First-principles data

We ran HSE06 hybrid DFT on Au on Si's site near the interface of SiO2 on Si0.75Ge0.25(001) strained to Si (d_int = 3.6 Å (in Si0.75Ge0.25, from interface #1)) (remark: one site in one model; shallow levels aren't counted) and found that its lowest-energy charge state with the Fermi level at the Si0.75Ge0.25 valence band edge is 0.00 e and its lowest-energy charge state with the Fermi level at the Si0.75Ge0.25 CBM is -1 e.